DFT results

MoOCl3 adsorbed on Si-precovered Mo(110) with 10.7 Si atoms per nm², lateral cell area: 1.12 nm² | rev-vdW-DF2 (remark: the surface itself rearranges) | shortest Mo–Si bond length between adsorbate and surface 2.37 Å | shortest Mo_ads–Mo_surf distance 2.87 Å | shortest Cl–Si bond length between adsorbate and surface 2.15 Å | shortest O–Si bond length between adsorbate and surface 1.79 Å | shortest O–Mo bond length between adsorbate and surface 2.17 Å | length of the longest Mo-Cl bond within the adsorbed species 2.71 Å